Computed values

Formula & System & Theory & Remark & Electron affinity (from the bulk band edge, polarization's negative face) [eV] \\
\hline
a free-standing (011) film of 8 cation layers cut from polar orthorhombic (Pca21) Hf0.5Zr0.5O2 & polar axis c, Hf and Zr in alternate planes, with 3 HCl taken up on each face per 37 Å² cell & r²SCAN+rVV10 & not checked against measurements; it may have no barrier to the lower form; some molecules are loosely bound and turn easily; sensitive to the arrangement of H; only metastable; the k-mesh can miss a band edge & 3.88 \\